Calculations on SnYS [P4/nmm] with r2SCAN yield an interband ε2 at 3 eV of 13 and an interband ε2 at 5 eV of 6.5.
Calculations on Ga3FeSr2 [P6_3/mmc] with r2SCAN yield an interband ε2 at 3 eV of 11 and an interband ε2 at 5 eV of 6.6.
Calculations on Sc2GaS4 [Fd-3m] with r2SCAN yield an interband ε2 at 3 eV of 1.6 and an interband ε2 at 5 eV of 6.9.
With r2SCAN, we obtain for Pd4Si [Fdd2] an interband ε2 at 3 eV of 11 and an interband ε2 at 5 eV of 5.2.
Calculations on RuMnTaTi [F-43m] with r2SCAN yield an interband ε2 at 3 eV of 30 and an interband ε2 at 5 eV of 21.
With r2SCAN, we obtain for Pd2Fe [Immm] an interband ε2 at 3 eV of 14 and an interband ε2 at 5 eV of 5.4.
With r2SCAN, we obtain for AlInAu6Ba2 [C2/m] an interband ε2 at 3 eV of 6.0 and an interband ε2 at 5 eV of 4.5.
With r2SCAN, we obtain for ZnNi2Sc [Fm-3m] an interband ε2 at 3 eV of 8.6 and an interband ε2 at 5 eV of 7.4.